First-principles data

With r2SCAN+U shifted to the HSE06 gap, we obtain for KLuFeO3 (space group Cmcm) a refractive index at 589 nm (along a) of 1.92, a refractive index at 589 nm (along b) of 1.86 and a refractive index at 589 nm (along c) of 1.94. Calculations on monoclinic NH₄Sm(C₂O₄)(SO₄)·H₂O (space group P2₁/c, no. 14) with r2SCAN+rVV10 yield a volume of 9.6 Å³/atom. Calculations on tetragonal Ba₂AuIn₃Al₄ (space group P-4m2, no. 115) with DFT (r2SCAN) yield a states at the Fermi level per eV per atom of its element (Ba 5d) of 0.37, a states at the Fermi level per eV per atom of its element (Au 5d) of 0.10, a states at the Fermi level per eV per atom of its element (In 5s) of 0.021, a states at the Fermi level per eV per atom of its element (In 5p) of 0.25 and a states at the Fermi level per eV per atom of its element (Al 3p) of 0.31. With DFT (r2SCAN), we obtain for TiZnAl2 (space group P4/mmm) a mean Bader basin volume (Ti) of 11.8 Å³, a mean Bader basin volume (Zn) of 17.8 Å³ and a mean Bader basin volume (Al) of 15.3 Å³. With DFT (r2SCAN), we obtain for Hf4VZn3 (space group P4/mmm) a shear modulus of 57.6 GPa, a Young's modulus of 150 GPa, a Poisson ratio of 0.30, a density of 11.1 g/cm³, a hydrostatic bulk modulus of 125 GPa and a universal anisotropy index of 1.5. With DFT (r2SCAN), we obtain for KLi2AsS4 (space group I-42m) a mean Bader basin volume (K) of 19.9 Å³, a mean Bader basin volume (Li) of 4.1 Å³, a mean Bader basin volume (As) of 14.0 Å³ and a mean Bader basin volume (S) of 34.3 Å³. Calculations on trigonal V₄CP₂N (space group P-3m1, no. 164) with DFT (r2SCAN) yield a nearest neighbours (V–N) of 2.04 Å, a nearest neighbours (V–C) of 2.06 Å and a nearest neighbours (V–P) of 2.42 Å. With DFT (r2SCAN), we obtain for orthorhombic ScRu₆Ga₅ (space group Cmmm, no. 65) a mean Bader charge (Sc) of 1.52 e, a mean Bader charge (Ru) of -0.62 e and a mean Bader charge (Ga) of 0.44 e. Calculations on rhombohedral Tl₂SrV₂O₇ (space group R32, no. 155) with DFT (r2SCAN) yield an energy of formation of -2.36 eV/atom. Calculations on orthorhombic LiCaLaS₃ (space group Pnma, no. 62) with DFT (r2SCAN) yield an energy above hull of 49 meV/atom, a cohesive energy of 4.95 eV/atom and a density of 3.57 g/cm³. With r2SCAN+rVV10, we obtain for RbCuZnSe2 (space group Cmme) a volume of 25.1 Å³/atom. With r2SCAN+rVV10, we obtain for monoclinic C₁₈H₁₈O₆Zn (space group C2, no. 5) a bulk modulus of 15 GPa.